compound	system	theory	remark	result
a free-standing (101) film of 6 cation layers cut from tetragonal (P42/nmc) ZrO2	indexed on a 3.6 × 3.6 × 5.2 Å cell, bare, doped with 2 Nd for Zr and 1 O vacancy per 45 Å² cell, dopants in the outermost cation layer	LDA on r2SCAN+rVV10 geometries	not checked against measurements	Nd dopant solution energy vs. hexagonal Nd$_{2}$O$_{3}$ taken in and monoclinic ZrO$_{2}$ expelled -0.942 eV per Nd; Δ(E$_{vac}$,near − E$_{vac}$,far) on doping (faces near to and far from the dopants) -0.28 eV
unsupported (101) thin film of I41/amd anatase TiO$_{2}$ with a thickness of 6 metal-atom layers	bare 2×1 supercell of 39 Å² with 2 Nd substituting for Ti and 1 O vacancy, dopants in cation layer 2 from the surface	r2SCAN+rVV10	not checked against measurements; includes a move of the O vacancy to the surface	solution energy (taking up hexagonal Nd2O3 and giving off rutile TiO2) 0.564 eV per Nd; Δ(E$_{vac}$,near − E$_{vac}$,far) on doping (faces near to and far from the dopants) -0.25 eV